DFT results

LiTl2ScCl6 (space group Fm-3m) by r2SCAN+rVV10 → Sc–Cl nearest-neighbor distance 2.47 Å, Li–Cl nearest-neighbor distance 2.50 Å, Tl–Cl nearest-neighbor distance 3.51 Å
LaMgAgSi2 (space group I-4m2) by r2SCAN → dNN(Si–Si) 2.36 Å, Ag–Si nearest-neighbor distance 2.67 Å, Mg–Si nearest-neighbor distance 2.67 Å, La–Si nearest-neighbor distance 3.27 Å
Ba2Pd6PtGe (space group C2/m) by r2SCAN → Pd–Ge nearest-neighbor distance 2.45 Å, Pd–Pt nearest-neighbor distance 2.68 Å, Ba–Pd nearest-neighbor distance 3.22 Å
Co2Rh3Ir4 (space group C2/m) by r2SCAN → Co–Rh nearest-neighbor distance 2.56 Å, Rh–Ir nearest-neighbor distance 2.65 Å